Formula; Space group; Case; Functional; Remark; me* [m_0]; expt.
akimotoite (MgSiO3); R-3; -; r2SCAN+rVV10; -; 0.40; -
AlAsGa2In3P5; P1; -; LDA; -; 0.07; -
Al4Ga2InP8Sc; Pm; -; PBEsol; -; 0.60; -
seifertite (O2Si); Pbcn; -; PBEsol; -; 0.41; O2Si (amorphous): electron mass = 0.5 m_e (film, tunnelling effective mass, thermally grown thin oxide, Fowler-Nordheim tunnelling)
BrCl2Mg6P3; R32; -; PBE; -; 0.25; -
Sc2Ge2SeS4; P3m1; -; rVV10; -; 0.35; -
S2Si; P21/c; 2D form, 2-layer slab; LDA; doubtful; 0.98; -
ordered W0.5Mo0.5O3; Pm; -; PBEsol; doubtful; 0.82; -
WTeMoO9; P3m1; -; PBEsol; -; 0.58; -
lead zirconium tin oxide Pb3ZrSn2O9; Amm2; -; LAK; doubtful; 0.48; -
CaSrZr2O6; Amm2; -; BLYP; -; 0.88; -
gadolinium scandium indium oxide GdSc2InO6; P-3m1; -; r2SCAN; -; 0.69; -
Cd4HgSe3Te3Zn; Cm; -; AM05; doubtful: the gap is so narrow that the bands may be inverted; 0.04; -
ordered WSe1.5Te0.5; P21/m; -; LDA; -; 0.48; -
indium telluride InTe; P-6m2; 2D form, 2-layer slab; PBE+D3(BJ); doubtful; 0.12; -
ordered Hf0.5Zr0.5S2; Pc; -; PBE; -; 0.84; -
Ge3SnSi2N8; C2; -; PBEsol; -; 0.27; -
ordered Mg0.25Cd0.5Zn0.25Se; I-4; -; PBE; -; 0.10; -
mercury zinc cadmium telluride Hg4ZnCdTe6; C2; -; PBE; -; 0.35; -
ordered MgHf0.5Ti0.5O3; R3m; -; PBEsol; -; 0.41; -
ordered In0.6Al0.4P; Imm2; -; LDA; -; 0.35; -
Ag3Cl2F; I4/mmm; -; PBEsol; -; 0.31; -
Al2GaIn2N8Y3; Cm; -; PBE; -; 0.50; -
ordered GeS0.25Se0.75; Pm; -; PBEsol; doubtful; 0.27; -
ordered Mg0.2Zn0.4Cd0.4O; Cm; -; PBE+D3(BJ); -; 0.13; -
lithium silver tantalum oxide LiAgTa2O6; R32; -; LDA; -; 0.61; -
ordered BiSbS1.5TeSe0.5; Cm; 2D form, layer count 1; RPBE+D3; -; 0.17; -
In4Al3GaS3Se5; Pm; -; LDA; -; 0.43; -
ClCs3O; P63/mmc; -; PBE+D3; -; 0.40; -
ordered Na0.25Li0.75H; Pm-3m; -; PBEsol; -; 0.36; -
cesium rubidium tin iodide CsRb2Sn3I9; P-3m1; -; PBE+D3; -; 0.09; -
BiSbSc2Se4Te2; Cm; 2D form, layer count 1; PBE+D3(BJ); doubtful; 0.63; -